Calculated properties

| crystal | symmetry | theory | remark | maximum zone-center phonon frequency (no LO-TO splitting) [cm⁻¹] |
|---|---|---|---|---|
| Pd2Cd5Cu | Cmmm | DFT (PBEsol) | without LO-TO splitting | 192 |